Calculated properties

Q: What does rev-vdW-DF2 give for hexagonal AgCN (P6mm)?
A: The extinction coefficient at 193 nm is 0.740.